Calculated properties

tetragonal (P42/nmc) ZrO2 with Te on 12.5% of the cation sites, stress-free, one quasi-random Zr28Te4O64 cell | PBEsol (remark: not checked against measurements; the cell is held, and may deform if free) | mean optical permittivity 5.88
vacancy-compensated Sr-doped Hf0.5Zr0.5O2 (monoclinic, P21/c) with 3.12% Sr on cation sites and 1.56% vacancies on O sites, stress-free, Zr16Hf15SrO63 SQS supercell, one configuration | LDA (remark: not checked against measurements) | mean optical permittivity 5.08
monoclinic (P21/c) Hf0.5Zr0.5O2 with La on 6.25% of the cation sites and F on 3.12% of the anion sites, stress-free, one quasi-random Hf15Zr15La2O62F2 cell | HSE06 (remark: not checked against measurements) | mean optical permittivity 4.31
polar orthorhombic (Pca21) Hf0.5Zr0.5O2 with Eu on 18.8% of the cation sites and compensating vacancies on 4.69% of the O sites, stress-free, one quasi-random Hf13Zr13Eu6O61 cell | PBEsol (remark: not checked against measurements; the polar phase is strongly distorted; a more distorted form of the stress-free polar phase is lower) | mean optical permittivity 5.11